[r2SCAN+rVV10] bare (100) face of TiN, reaction Y(MeCp)3 → Y(MeCp)2* + MeCp* (Y(MeCp)3 = tris(methylcyclopentadienyl)yttrium), A = 1.16 nm² per cell (remark: crowded by its periodic images): net Bader charge of the reacting Y atom at the TS = 1.87 e